DFT results

formula	symmetry	theory	result
ZnBeTe2	P-4m2	AMSET without the carriers' screening of phonons (r²SCAN's bands fitted to HSE06's, with spin-orbit coupling)	Seebeck coefficient with 10¹⁹ electrons per cm³ at 600 K by AMSET -259 μV/K; rate at which polar phonons scatter electrons in the pure crystal at 600 K 66.9 per ps; share of polar phonons in the pure crystal's scattering of electrons at 600 K 95 %; conductivity with 10¹⁹ electrons per cm³ at 600 K by AMSET 77 S/cm
Pb5Zr2Ti3O15	Pmm2	r²SCAN with the gap of HSE06, with independent particles	film's extinction coefficient k at 633 nm 0.00; film's refractive index n at 633 nm 2.40
Bi2MnSe4 (manganese bismuth selenide)	C2/m	r²SCAN+rVV10	volume 26 Å³ per atom
Li8TiS6	P63cm	r²SCAN	net moment 0.0 μB per atom